Task: estimate the HSE06+D3(BJ) result for CdHg3O4 in Pm.
Answer: theoretical band-gap energy 1.21 eV

Task: estimate the HISS+SOC result for a thin (010)-oriented layer of Y2ScRh3 (approx. thickness: 14 Å, orientation: {110} (parent cubic basis), substitution: Ir for outermost Rh).
Answer: theoretical band-gap energy 0.00 eV

Task: estimate the HSE06 result for the Zr6C3N2 (110) surface in C2/m (slab thickness = 14.1 Å).
Answer: theoretical band-gap energy 0.00 eV

Q: What does HSEsol give for the LaAuO3 (100) surface in P2_1/m (slab thickness = 11.4 Å)?
A: The theoretical band-gap energy is 3.27 eV.

Q: What does GGA-PBEsol give for the (010) surface of Ni6GaAl5 in Cmmm (18.3 Å film)?
A: The theoretical band-gap energy is 0.00 eV.

Q: What does HSE06 give for the (100) surface of SrMg2PtSi in I4mm (4.4 Å film)?
A: The theoretical band-gap energy is 0.00 eV.

Task: estimate the GAM result for the Ta3As (110) surface in I-4 (slab thickness = 14.5 Å).
Answer: theoretical band-gap energy 0.00 eV

Task: estimate the GGA-PBEsol result for the Ta6NbCo6 (10-11) surface in R-3m (slab thickness = 4.2 Å).
Answer: theoretical band-gap energy 0.00 eV